First-principles data

## hexagonal vanadium tungsten boride V2WB6 (10-10) surface (P6/mmm), 4.5-Å-thick slab
DFT (r2SCAN) results
surface energy: 2.77 J m⁻²

## rhombohedral LaIrNi2 intermetallic (R3m), (11-20) surface plane, 8.4-Å-thick slab
HISS+SOC results
remark: doubtful: it includes the strain energy of another functional's geometry
surface energy: 1.69 J m⁻²

## monoclinic Pt2Ni2Cu5Al intermetallic (C2), (100) surface plane, 8.4-Å-thick slab
DFT-PBEsol results
surface energy: 1.74 J m⁻²

## tetragonal ordered In0.5Ga0.5As (100) surface (P-4m2), 18.7-Å-thick slab
PET-MAD-S 1.6 (machine-learned potential) results
surface energy: 0.60 J m⁻²

## Ag2SbS3 (Imm2), (010) surface, 11.8 Å film
DFT (r2SCAN) results
remark: doubtful: the cells may differ in a second way, such as a distortion that only some of them made, so their differences needn't come from the stated change
surface energy: 0.27 J m⁻²

## orthorhombic Pd6AgZn2 intermetallic (Fmmm), (001) surface plane, 12.0-Å-thick slab
DFT-PBEsol results
surface energy: 1.76 J m⁻²

## tetragonal NbRh2Al3 intermetallic (P4/mmm), (110) surface plane, 8.3-Å-thick slab
DFT-PBEsol results
surface energy: 2.10 J m⁻²

## tetragonal Ti4RuCoCu2 intermetallic (P4mm), (110) surface plane, 6.5-Å-thick slab
DFT (r2SCAN) results
remark: doubtful: it includes the strain energy of another functional's geometry
surface energy: 2.04 J m⁻²

## Ag2CdSiSeTe3 (Cm), (010) surface, 13.1 Å film
DFT (r2SCAN) results
surface energy: 0.37 J m⁻²

## Cd5STe4 (Cm), (010) surface, 9.0 Å film
DFT (r2SCAN) results
surface energy: 0.27 J m⁻²

## rhombohedral Sc4Ir2Rh intermetallic (R-3m), (0001) surface plane, 21.9-Å-thick slab
OFR2 results
remark: doubtful: it includes the strain energy of another functional's geometry
surface energy: 1.19 J m⁻²

## AlSnO3 (P-31m), (11-20) surface, 5.0 Å film
hybrid DFT (HSE06) results
remark: doubtful: it includes the strain energy of another functional's geometry
surface energy: 0.97 J m⁻²